DFT results

Compound	Space group	Case	Functional	Remark	Result
CGeSi6	P3m1	As_Ge, 1 in 4	PBE	-	ΔE_sub 0.1 eV
Sn4S5TeSe2	Cm	-	rVV10	-	calculated bandgap energy 0.0 eV
InSe (indium monoselenide)	R3m	sheet, 2 layers	PBE+D3(BJ)	-	electron band mass 0.15 m0
W4S3O5	-	neutral V_O (site 3 of 4) in a sheet, 36-atom cell, from the pure elements	LDA	doubtful: it includes the strain energy of another functional's geometry	E_form 5.1 eV
TaTe4	P4/mcc	(100) surface, 13.0 Å film	optB88-vdW	doubtful: it includes the strain energy of another functional's geometry	surface energy per unit area 0.2 J m⁻²
ScInN2	I4_1/amd	-	PET-MAD-S 1.6 (machine-learned potential)	-	cell volume per atom 12 Å³/atom
Mg4SnGeSi2N8	P1	-	PBEsol	-	ε∞ (isotropic average) 4.940
LiCuClBr	P3m1	(11-20) surface, 7.8 Å film	HSE06	-	CBM depth below vacuum 2.4 eV